| Formula | Case | Theory | Remark | C_Q(¹¹⁵In) [MHz] | EFG asymmetry parameter η |
|---|---|---|---|---|---|
| low-density non-crystalline InGaZnO4 (mass density 5.24 g/cm³) | In atom (with a share of the trapped electrons; neighbours O at 2.08, 2.20, 2.25 and 2.32 Å; nearest metal In at 2.74 Å; 4.47 Å from the defect) at interstitial H (charge -1; as a hydroxyl; nearest metals Zn at 2.5 Å, In at 2.7 Å, In at 2.7 Å, Zn at 3.1 Å and In at 3.3 Å) | LAK on r2SCAN geometries | such values missed their lab check, which had only other elements; a learned potential made the glass; it may ionize in a larger cell; metals trap two of the electrons, and in HSE06 such forms are almost never as stable as charge +1; includes a lasting rearrangement of the glass | -364 | 0.61 |